Computed values

## InYAl2N4 (P3m1), (11-20) surface, 8.5 Å film
MACE-MPA-0 (machine-learned potential) results
E$_{surf}$: 0.85 J m-2

## cubic MgZnIn$_4$S$_8$ (F$\bar{4}$3m)
PBEsol+D3(BJ) results
remark: doubtful
hole conductivity effective mass (directional harmonic mean): 1.022 m_e

## monoclinic CdHgZr$_2$P$_3$Cl$_3$ (Cm)
PET-OMAD-S (machine-learned potential) results
remark: doubtful: it includes the strain energy of another functional's geometry
E$_{form}$: -0.70 eV per atom

## hexagonal MgRh$_6$As$_4$ (P$\bar{6}$m2), nickel substitutional on rhodium (NiRh) (4-fold site), 1-in-18 replacement
PBEsol results
substitutional energy: 0.40 eV